First-principles data

Calculations on CoCp2 adsorbed on Si0.5Ge0.5(100)-(2×1), with one Cl on each dimer atom (adsorbed without dissociation, 0.82/nm²) with RPBE-D3//r2SCAN+rVV10 (remark: not checked against measurements; the gap nearly closes, so it's sensitive to the cell and method; one random arrangement of the alloy) yield an adsorption energy (negative if bound) of -0.93 eV. Calculations on the CuCl/Cu(111) adsorption system with r2SCAN+rVV10//rev-vdW-DF2 (remark: the same calculation in rev-vdW-DF2 missed its lab check) yield an adsorption energy (negative if bound) of -2.93 eV and a formation energy (against Cu(s), HCl(g) and H2(g)) of -0.47 eV. With rev-vdW-DF2//r2SCAN+rVV10, we obtain for trimethyl(pyrrolidino)silane adsorbed on bare α-MoO3(010) (adsorbed without dissociation, 0.77/nm²) (remark: not checked against measurements; the gap nearly closes, so it's sensitive to the cell and method; at best metastable, as a reacted form is lower in r2SCAN+rVV10) an adsorption energy (negative if bound) of -0.90 eV. With HSE06-D3//r2SCAN+rVV10, we obtain for EtNH2 adsorbed on bare anatase TiO2(101) (adsorbed without dissociation, 0.86/nm²) an adsorption energy (negative if bound) of -1.54 eV.